Calculated properties

crystal	symmetry	system	theory	result
full-Heusler InTiNi2	-	(3 3 1) surface, spin-unpolarized	r²SCAN	vacuum work function 4.0 eV
hexagonal Pt4LaB	P6/mmm	-	r²SCAN	bulk modulus K 191 GPa